Simulation summary

r2SCAN+rVV10 run on C10H10O2S2 (space group C2/c, No. 15), +0.75% biaxial strain in the (010) plane finished: energy relative to the unstrained cell = 0.126 meV/atom, mean in-plane stress, positive in tension = 0.238 GPa
PET-OMat-S (machine-learned potential) run on ScCo3B2 (space group P6/mmm), +2.25% shear strain between [11-20] and [0001] finished: energy relative to the unstrained cell = 2.430 meV/atom, shear stress = 3.349 GPa
r²SCAN run on Pb9Sb8S21 (space group C2/c, No. 15), +2.25% shear strain between [100] and [010] finished: energy relative to the unstrained cell = 0.882 meV/atom, shear stress = 0.466 GPa
SevenNet-l3i5 (machine-learned potential) run on Sr3WO6 (tristrontium tungstate) (space group C2/m, No. 12), +1% biaxial strain in the (010) plane finished: energy relative to the unstrained cell = 1.824 meV/atom, mean in-plane stress, positive in tension = 1.858 GPa
PBEsol run on Al3Ga4N3As4 (space group Imm2, No. 44), +3% biaxial strain in the (010) plane, other dimensions held finished: energy relative to the unstrained cell = 20.62 meV/atom, mean in-plane stress, positive in tension = 6.173 GPa
HSE06 run on IrMn3Ag2 (space group Pm), -3% biaxial strain in the (001) plane (remark: doubtful) finished: energy relative to the unstrained cell = 10.99 meV/atom, mean in-plane stress, positive in tension = -2.848 GPa
PET-OMat-S (machine-learned potential) run on AgPt2Mg4 (space group R-3m, No. 166), -2.4% biaxial strain in the (0001) plane, other dimensions held finished: energy relative to the unstrained cell = 13.87 meV/atom, mean in-plane stress, positive in tension = -5.282 GPa
r²SCAN run on K3SbO4 (space group P-43n), -4.5% biaxial strain in the (001) plane, other dimensions held (remark: doubtful: two programs disagree under PBEsol) finished: energy relative to the unstrained cell = 27.43 meV/atom
PBEsol run on TiZr2HfO8 (space group C222, No. 21), -3% biaxial strain in the (010) plane finished: energy relative to the unstrained cell = 20.50 meV/atom, mean in-plane stress, positive in tension = -8.001 GPa
PET-OMAD-S+D3(BJ) (machine-learned potential) run on tetragonal zinc phosphide, -3% biaxial strain in the (001) plane finished: energy relative to the unstrained cell = 11.19 meV/atom, mean in-plane stress, positive in tension = -3.555 GPa
Stillinger-Weber (force field) run on ZnS (zinc sulfide) (space group P63mc, No. 186), +2% biaxial strain in the (0001) plane finished: energy relative to the unstrained cell = 4.576 meV/atom, mean in-plane stress, positive in tension = 1.885 GPa
PET-OMat-S (machine-learned potential) run on Zn2Ag2Sr3P4 (space group P-3m1, No. 164), +2.4% biaxial strain in the (10-10) plane, other dimensions held finished: energy relative to the unstrained cell = 10.58 meV/atom, mean in-plane stress, positive in tension = 2.901 GPa
PBEsol run on PbSnCs2Se6 (space group P1, No. 1), -2% biaxial strain in the (001) plane finished: energy relative to the unstrained cell = 1.737 meV/atom, mean in-plane stress, positive in tension = -0.374 GPa
MACE-MPA-0 (machine-learned potential) run on Cu5Ta3 (space group P4/mmm, No. 123), +0.8% biaxial strain in the (001) plane finished: energy relative to the unstrained cell = 0.919 meV/atom, mean in-plane stress, positive in tension = 1.254 GPa
r²SCAN run on Cs2UO2Cl4 (cesium uranyl chloride) (space group C2/m, No. 12), +1.5% biaxial strain in the (010) plane finished: energy relative to the unstrained cell = 1.034 meV/atom, mean in-plane stress, positive in tension = 0.371 GPa
CHGNet 0.3.0 (machine-learned potential) run on Co3Rh (space group P-6m2, No. 187), +1% uniaxial strain along [0001], other dimensions held finished: energy relative to the unstrained cell = 1.066 meV/atom, uniaxial stress, positive in tension = 2.750 GPa